Relaxed structures from a DFT study of Co(CO)3(NO) adsorbed on Co/Si-terminated CoSi(100) precovered with 2.6 N(CH3)2 per nm²

They can include metastable forms and reference structures, such as a clean host or a free molecule. Learned potentials proposed many of the starting structures, and made any amorphous part.

A slab (C9Co49H18N4O4Si48), relaxed in rev-vdW-DF2 with the first 48 atoms held:
132
Lattice="12.4992 0 0 -3.1248 9.3744 0 0 0 27.5" pbc="T T F"
Co 0 2.219 6
Co 6.25 2.219 6
Co 3.125 5.344 6
Co 9.374 5.344 6
Co 0 8.469 6
Co 6.25 8.469 6
Si 0.983 0 6.055
Si 7.232 0 6.055
Si 4.107 3.125 6.055
Si 10.357 3.125 6.055
Si 0.983 6.25 6.055
Si 7.232 6.25 6.055
Si 4.687 0.58 6.874
Si 10.937 0.58 6.874
Co 2.468 1.562 6.929
Co 8.718 1.562 6.929
Si 1.562 3.704 6.874
Si 7.812 3.704 6.874
Co -0.657 4.687 6.929
Co 5.593 4.687 6.929
Si -1.562 6.829 6.874
Si 4.687 6.829 6.874
Co 2.468 7.812 6.929
Co 8.718 7.812 6.929
Co 4.687 2.468 8.21
Co 10.937 2.468 8.21
Co 1.562 5.593 8.21
Co 7.812 5.593 8.21
Co -1.562 8.718 8.21
Co 4.687 8.718 8.21
Si 0.58 1.562 8.264
Si 6.829 1.562 8.264
Si 3.704 4.687 8.264
Si 9.954 4.687 8.264
Si 0.58 7.812 8.264
Si 6.829 7.812 8.264
Co 5.344 0 9.138
Co 11.594 0 9.138
Si 3.125 0.983 9.084
Si 9.374 0.983 9.084
Co 2.219 3.125 9.138
Co 8.469 3.125 9.138
Si 0 4.107 9.084
Si 6.25 4.107 9.084
Co -0.906 6.25 9.138
Co 5.344 6.25 9.138
Si 3.125 7.232 9.084
Si 9.374 7.232 9.084
Co 0.015 2.216 10.415
Co 6.268 2.224 10.429
Co 3.134 5.345 10.425
Co 9.391 5.348 10.409
Co 0.01 8.469 10.43
Co 6.259 8.46 10.42
Si 4.116 3.127 10.491
Si 10.362 3.112 10.47
Si 7.236 6.239 10.498
Si 0.98 6.262 10.486
Si -2.147 9.367 10.487
Si 4.109 9.368 10.501
Si 10.942 0.541 11.334
Si 4.694 0.578 11.307
Co 2.476 1.536 11.302
Co 8.723 1.527 11.306
Si 1.554 3.693 11.295
Si 7.832 3.696 11.29
Co -0.642 4.671 11.303
Si -1.562 6.805 11.341
Si 4.693 6.825 11.327
Co 2.486 7.797 11.316
Co 8.725 7.784 11.32
Co 5.628 4.672 11.357
Co 4.736 2.5 12.607
Co 10.963 2.457 12.559
Co 1.588 5.625 12.598
Co 7.883 5.61 12.628
Co -1.56 8.716 12.596
Co 4.75 8.756 12.64
Si 3.694 4.692 12.726
Si 9.999 4.657 12.761
Si 0.584 7.788 12.841
Si 6.836 7.758 12.77
Si 0.588 1.512 12.853
Si 6.863 1.557 12.888
Si 3.201 0.947 13.446
Co 2.202 3.075 13.384
Co 8.49 3.087 13.382
Co 2.192 9.335 13.424
Si 0.089 4.043 13.478
Si 6.376 4.023 13.545
Co -0.889 6.133 13.505
Co 5.262 6.211 13.537
Si 3.19 7.224 13.495
Co 8.456 9.252 13.507
Si 9.448 0.973 13.572
Si 9.444 7.174 13.644
N 10.381 0.43 15.097
N 5.695 4.812 15.071
N -2.017 6.615 15.12
H 3.823 3.801 15.205
H 11.332 2.311 15.336
H 9.63 4.689 15.413
H 6.165 8.006 15.363
H -1.325 8.606 15.351
H 7.511 5.814 15.471
C 4.624 4.183 15.858
C 10.958 1.482 15.951
C 6.711 5.304 16.018
C 10.139 5.479 15.988
C -1.483 7.707 15.958
C 6.689 8.763 15.964
H 5.021 3.33 16.441
H -1.439 5.055 16.419
H -0.522 7.41 16.407
H 11.795 1.063 16.535
H 7.495 8.274 16.538
H 7.143 4.463 16.595
H 4.198 4.927 16.551
H 10.194 1.869 16.652
H 6.246 6.009 16.727
H 5.965 9.205 16.674
H 9.48 5.806 16.814
O 1.773 6.236 16.8
H -2.199 7.945 16.769
O 2.305 1.565 16.866
C 1.814 2.459 17.397
C 1.491 5.271 17.358
Co 1.035 3.807 18.296
N -0.576 3.638 18.643
O 10.795 3.532 18.909
C 2.11 3.945 19.723
O 2.784 4.028 20.651

A slab (C9Co49H18N4O4Si48), relaxed in rev-vdW-DF2 with the first 48 atoms held:
132
Lattice="12.4992 0 0 -3.1248 9.3744 0 0 0 27.5" pbc="T T F"
Co 0 2.219 6
Co 6.25 2.219 6
Co 3.125 5.344 6
Co 9.374 5.344 6
Co 0 8.469 6
Co 6.25 8.469 6
Si 0.983 0 6.055
Si 7.232 0 6.055
Si 4.107 3.125 6.055
Si 10.357 3.125 6.055
Si 0.983 6.25 6.055
Si 7.232 6.25 6.055
Si 4.687 0.58 6.874
Si 10.937 0.58 6.874
Co 2.468 1.562 6.929
Co 8.718 1.562 6.929
Si 1.562 3.704 6.874
Si 7.812 3.704 6.874
Co -0.657 4.687 6.929
Co 5.593 4.687 6.929
Si -1.562 6.829 6.874
Si 4.687 6.829 6.874
Co 2.468 7.812 6.929
Co 8.718 7.812 6.929
Co 4.687 2.468 8.21
Co 10.937 2.468 8.21
Co 1.562 5.593 8.21
Co 7.812 5.593 8.21
Co -1.562 8.718 8.21
Co 4.687 8.718 8.21
Si 0.58 1.562 8.264
Si 6.829 1.562 8.264
Si 3.704 4.687 8.264
Si 9.954 4.687 8.264
Si 0.58 7.812 8.264
Si 6.829 7.812 8.264
Co 5.344 0 9.138
Co 11.594 0 9.138
Si 3.125 0.983 9.084
Si 9.374 0.983 9.084
Co 2.219 3.125 9.138
Co 8.469 3.125 9.138
Si 0 4.107 9.084
Si 6.25 4.107 9.084
Co -0.906 6.25 9.138
Co 5.344 6.25 9.138
Si 3.125 7.232 9.084
Si 9.374 7.232 9.084
Co 0.008 2.222 10.438
Co 6.264 2.204 10.4
Co 3.119 5.332 10.417
Co 9.402 5.351 10.416
Co 6.261 8.463 10.406
Si 0.998 0.029 10.499
Si 4.105 3.111 10.498
Si 10.35 3.127 10.482
Si 7.248 6.237 10.457
Si 0.971 6.27 10.49
Co 0.019 8.497 10.451
Si 4.105 9.357 10.496
Si 10.929 0.53 11.328
Si 4.702 0.58 11.303
Co 8.717 1.531 11.307
Si 1.535 3.709 11.324
Si 7.826 3.664 11.317
Co 5.637 4.639 11.27
Si -1.541 6.844 11.326
Si 4.691 6.812 11.273
Co 8.748 7.797 11.295
Co -0.677 4.7 11.367
Co 2.495 7.76 11.354
Co 2.455 1.623 11.468
Co 7.853 5.581 12.547
Co 10.88 2.403 12.587
Co 4.767 2.5 12.616
Co 1.607 5.552 12.628
Co 4.761 8.719 12.623
Co -1.539 8.767 12.626
Si 3.801 4.667 12.715
Si 6.873 7.766 12.72
Si 0.519 1.519 12.786
Si 6.874 1.537 12.78
Si 9.942 4.66 12.842
Si 0.594 7.862 12.85
Co 5.399 6.168 13.331
Co 2.224 9.347 13.386
Co 8.482 3.021 13.49
Si -0.183 3.928 13.479
Si 9.437 7.17 13.466
Co 8.444 9.214 13.54
Si 9.385 0.896 13.627
Si 3.262 0.971 13.595
Si 6.355 4.049 13.571
Co -0.879 6.227 13.575
Si 3.294 7.199 13.555
Co 2.078 3.413 13.747
N 1.898 5.314 14.462
O 2.775 6.291 14.992
N 10.293 0.206 15.11
N 2.649 1.94 15.067
N 7.326 3.551 15.101
H 6.195 7.686 15.236
H 0.852 0.838 15.312
H 8.064 5.53 15.307
C -0.719 6.731 15.296
H 6.482 1.624 15.433
H 4.487 2.941 15.365
H 11.213 2.057 15.502
Co 0.415 4.902 15.508
C 1.613 1.336 15.927
C 7.792 4.675 15.939
C 6.642 8.448 15.893
C 6.972 2.434 15.993
C 3.696 2.477 15.961
C 10.794 1.21 16.056
O -0.891 7.454 16.21
H 7.887 2.034 16.459
H 1.139 2.124 16.533
C -0.887 4.259 16.496
H 8.666 4.368 16.528
H 7.463 7.987 16.465
H 2.065 0.577 16.587
H 4.12 1.67 16.585
H 3.251 3.241 16.619
H 6.986 4.983 16.631
H 5.863 8.796 16.595
H 11.569 0.768 16.7
H 9.978 1.575 16.704
H 6.301 2.78 16.798
C 1.266 5.361 17.004
O 10.813 3.965 17.281
O 1.792 5.615 17.996

A slab (C6Co48H18N3Si48), relaxed in rev-vdW-DF2 with the first 48 atoms held:
123
Lattice="12.4992 0 0 -3.1248 9.3744 0 0 0 27.5" pbc="T T F"
Co 0 2.219 6
Co 6.25 2.219 6
Co 3.125 5.344 6
Co 9.374 5.344 6
Co 0 8.469 6
Co 6.25 8.469 6
Si 0.983 0 6.055
Si 7.232 0 6.055
Si 4.107 3.125 6.055
Si 10.357 3.125 6.055
Si 0.983 6.25 6.055
Si 7.232 6.25 6.055
Si 4.687 0.58 6.874
Si 10.937 0.58 6.874
Co 2.468 1.562 6.929
Co 8.718 1.562 6.929
Si 1.562 3.704 6.874
Si 7.812 3.704 6.874
Co -0.657 4.687 6.929
Co 5.593 4.687 6.929
Si -1.562 6.829 6.874
Si 4.687 6.829 6.874
Co 2.468 7.812 6.929
Co 8.718 7.812 6.929
Co 4.687 2.468 8.21
Co 10.937 2.468 8.21
Co 1.562 5.593 8.21
Co 7.812 5.593 8.21
Co -1.562 8.718 8.21
Co 4.687 8.718 8.21
Si 0.58 1.562 8.264
Si 6.829 1.562 8.264
Si 3.704 4.687 8.264
Si 9.954 4.687 8.264
Si 0.58 7.812 8.264
Si 6.829 7.812 8.264
Co 5.344 0 9.138
Co 11.594 0 9.138
Si 3.125 0.983 9.084
Si 9.374 0.983 9.084
Co 2.219 3.125 9.138
Co 8.469 3.125 9.138
Si 0 4.107 9.084
Si 6.25 4.107 9.084
Co -0.906 6.25 9.138
Co 5.344 6.25 9.138
Si 3.125 7.232 9.084
Si 9.374 7.232 9.084
Co 0.005 2.213 10.428
Co 6.262 2.216 10.411
Co 3.13 5.334 10.425
Co 9.393 5.353 10.418
Co 0.018 8.475 10.435
Co 6.266 8.469 10.413
Si 0.994 0.006 10.491
Si 4.103 3.118 10.504
Si 10.353 3.127 10.481
Si 0.981 6.245 10.496
Si 7.237 6.24 10.474
Si 4.114 9.365 10.488
Si 4.705 0.571 11.297
Si 10.932 0.554 11.338
Co 8.728 1.542 11.303
Si 1.56 3.689 11.321
Si 7.814 3.681 11.322
Co -0.656 4.669 11.309
Co 5.594 4.653 11.308
Si -1.556 6.832 11.313
Si 4.69 6.813 11.294
Co 2.495 7.777 11.306
Co 8.741 7.805 11.312
Co 2.495 1.544 11.372
Co 4.757 2.495 12.622
Co 10.929 2.471 12.592
Co 1.593 5.602 12.614
Co 7.835 5.588 12.567
Co 4.772 8.745 12.617
Co -1.514 8.761 12.623
Si 0.537 1.538 12.747
Si 6.864 1.548 12.76
Si 6.875 7.762 12.75
Si 3.708 4.652 12.851
Si 9.969 4.659 12.851
Si 0.614 7.806 12.861
Co -0.925 6.214 13.418
Co 5.337 6.193 13.393
Co 2.248 9.322 13.386
Co 8.475 3.033 13.478
Co 2.115 3.095 13.528
Si 0.033 4.083 13.486
Si 3.234 7.189 13.456
Si 9.458 7.185 13.488
Co 8.449 9.259 13.535
Si 3.277 0.916 13.563
Si 9.414 0.95 13.606
Si 6.34 4.076 13.592
N 10.323 0.33 15.119
N 2.615 1.77 15.064
N 7.347 3.535 15.105
H 0.851 0.615 15.283
H 8.123 5.495 15.325
H 6.229 7.814 15.288
H 6.436 1.638 15.41
H 4.393 2.87 15.359
H 11.203 2.23 15.481
C 1.6 1.127 15.903
C 7.904 4.614 15.942
C 6.674 8.591 15.929
C 10.782 1.385 16.042
C 3.59 2.423 15.954
C 6.948 2.426 15.983
H 8.839 4.276 16.419
H 1.105 1.889 16.526
H 7.841 1.985 16.456
H 3.086 3.22 16.527
H 7.494 8.14 16.514
H 2.07 0.374 16.564
H 5.894 8.953 16.624
H 11.544 0.975 16.722
H 4.019 1.69 16.664
H 9.939 1.75 16.657
H 7.181 4.896 16.731
H 6.277 2.787 16.783
